First-principles data

adsorbed O3 on Cu(111) by rev-vdW-DF2 (remark: some starts fell apart, so it may be short-lived) → d(O_ads–Cu_surf), shortest 1.96 Å, intramolecular O–O bond length of the adsorbed species 1.44 Å